Within ωB97M-V//ωB97X-D3(BJ), the gas-phase ligand-exchange reaction ReCl₅ + SiH₂I₂ → ReCl₄I + SiH₂ClI (remark: not checked against measurements; strong spin-orbit coupling is left out) is found to have a ΔH_rxn at 298 K of -26.8 kJ mol⁻¹, a Δ_rG(100 °C, 1 bar) of -31.7 kJ mol⁻¹, a Δ_rG(200 °C, 1 bar) of -32.9 kJ mol⁻¹, a Δ_rG(300 °C, 1 bar) of -34.1 kJ mol⁻¹ and a Δ_rG(400 °C, 1 bar) of -35.3 kJ mol⁻¹. Within PBE0-D3(BJ)//ωB97X-D3(BJ), the formation of RhHClF(CO) from RhCl(CO) and HF by gas-phase oxidative addition (remark: the same calculation in ωB97M-V missed its lab check on transition metals' reaction enthalpies) is found to have a ΔH_rxn at 298 K of -9.1 kJ mol⁻¹. Within PW6B95-D3(BJ)//ωB97X-D3(BJ), the gas-phase abstraction Rh(EtCp)(CO)2 + H → Rh(cyclo[C(CHCH3)CHCHCHCH])(CO)2 + H2 (remark: the same calculation in ωB97M-V missed its lab check on transition metals' reaction enthalpies) is found to have a ΔH_rxn at 298 K of -74.2 kJ mol⁻¹. Within r2SCAN-D4//ωB97X-D3(BJ), the gas-phase ligand-exchange reaction ZrCl₄ + In(CH₃)₃ → Zr(CH₃)Cl₃ + In(CH₃)₂Cl (remark: not checked against measurements) is found to have a ΔH_rxn at 298 K of 21.0 kJ mol⁻¹. Within PBE0-D3(BJ)//ωB97X-D3(BJ), the homogeneous gas reaction Ga(CH₃)₃ + SiHCl → Ga(SiHClCH₃)(CH₃)₂ (bond insertion) is found to have a ΔH_rxn at 298 K of -230.1 kJ mol⁻¹. Within PW6B95-D3(BJ)//ωB97X-D3(BJ), the gas-phase ligand-exchange reaction GeH₂Cl₂ + AlH₃ → GeH₃Cl + AlH₂Cl (remark: not checked against measurements) is found to have a ΔH_rxn at 298 K of -93.2 kJ mol⁻¹. Within CCSD(T)//ωB97X-D3(BJ), the gas-phase formation of Y(HCOO)Cl₂ and HCl from YCl₃ and HCOOH by protonolysis (remark: the same calculation in ωB97M-V missed its lab check on transition metals' reaction enthalpies) is found to have a ΔH_rxn at 298 K of -58.3 kJ mol⁻¹. the gas-phase ligand-exchange reaction BCl₂CH₃ + Al(CH₃)₃ → BCl(CH₃)₂ + Al(CH₃)₂Cl was studied in PW6B95-D3(BJ)//ωB97X-D3(BJ) (remark: not checked against measurements), where its ΔH_rxn at 298 K equals -96.0 kJ mol⁻¹.